1. TaWIr₆ [P-6m2], (0001) plane strained biaxially by -2%: DFT-r2SCAN cell volume per atom 14.3 Å³/atom